compound, space group, theory, result
CoFe3In3SnO12, R3, r2SCAN+U, spin-spiral stabilization energy relative to the most stable collinear configuration 0.0 meV per magnetic atom; relative reduction in the energy cost of a spin twist due to competing magnetic couplings 10 %; canting angle from collinear alignment of the spin spiral's closest spins that rotate relative to each other 0.00 degrees; magnitude of the spin-spiral wave vector q 0 ° per nm
ZnFeIn2Ga2O7N, No. 156, r2SCAN+U, spin-spiral stabilization energy relative to the most stable collinear configuration 24.4 meV per magnetic atom; magnitude of the spin-spiral wave vector q 724 ° per nm; real-space periodicity of the spiral magnetic order 5 Å; canting angle from collinear alignment of the spin spiral's closest spins that rotate relative to each other 60 degrees
spinel nickel germanate, -, DFT-r2SCAN, spin-spiral stabilization energy relative to the most stable collinear configuration 1.1 meV per magnetic atom; magnitude of the spin-spiral wave vector q 351 ° per nm; real-space periodicity of the spiral magnetic order 10 Å; canting angle from collinear alignment of the spin spiral's closest spins that rotate relative to each other 72 degrees
Na2LaTi2RuO9, No. 165, r2SCAN+U, spin-spiral stabilization energy relative to the most stable collinear configuration 5.7 meV per magnetic atom; magnitude of the spin-spiral wave vector q 440 ° per nm; real-space periodicity of the spiral magnetic order 8 Å; canting angle from collinear alignment of the spin spiral's closest spins that rotate relative to each other 60 degrees